formula; symmetry; functional; min. optical phonon freq. at Γ (imag. as negative) [1/cm]
tetragonal ordered Sc2Rh4ZnAl0.5Ga0.5; #139; PET-OMat-S (machine-learned potential); 109.2
trigonal Pd2Zn3; #164; MACE-MPA-0 (machine-learned potential); 85.53